Computed values

Task: estimate the HSE06 hybrid DFT result for In2AgF7 (R-3m) (-1.5% [0001] uniaxial strain).
Answer: calculated energy band gap 2.76 eV

Task: estimate the r2SCAN meta-GGA result for HfSc5N5 (C2/m) (at 9 GPa).
Answer: calculated energy band gap 0.00 eV

Task: estimate the optB86b-vdW result for C40 Al2W.
Answer: calculated energy band gap 0.00 eV

Task: estimate the HSE06 hybrid DFT result for Ni5CoSi3 (I-4m2).
Answer: calculated energy band gap 0.00 eV

Q: What does HSE06 hybrid DFT give for MgNbO3 (Cmcm)?
A: The calculated energy band gap is 0.00 eV.

Q: What does M08-SO give for CdPb3Se4 (Amm2) (at 3 GPa)?
A: The calculated energy band gap is 2.56 eV.

Q: What does HSE06 hybrid DFT give for Cr10W (C2/m) (biaxially strained by +1% in the (010) plane, cell otherwise fixed)?
A: The calculated energy band gap is 0.00 eV.

Task: estimate the mBEEF result for Kr (Fm-3m) (+1% (111) biaxial strain).
Answer: calculated energy band gap 7.83 eV
In experiments on unstrained Kr (solid), the band gap is 11.6 eV (direct).

Q: What does HSE06 hybrid DFT give for Ni2Pt3 (P-1) (FM spin arrangement)?
A: The calculated energy band gap is 0.00 eV.

Task: estimate the r2SCAN meta-GGA result for In3FeMn2 (P4/mmm).
Answer: calculated energy band gap 0.00 eV

Task: estimate the rev-vdW-DF2 result for SeOI2 (P21/c) (at 1 GPa).
Answer: calculated energy band gap 1.11 eV

Q: What does HSE06 hybrid DFT give for Nb5Ba2O9 (P4/mmm) (biaxially strained by +2.25% in the (100) plane, cell otherwise fixed)?
A: The calculated energy band gap is 0.00 eV.